Calculated properties

CrPt (P4/mmm, no. 123), -3% [001] uniaxial strain, lateral dimensions fixed / DFT-r2SCAN / N(E) within ~0.4 eV of E_F 1.114 states/eV per atom / max. atomic spin moment m_s 2.994 μB / strain energy 13.08 meV/atom / uniaxial stress σ (positive in tension) -10.17 GPa [experimental value: unstrained CrPt (CuAuI type, P4/mmm): ordered moment 2.24 μB (for Cr, 300 K, atomically ordered)]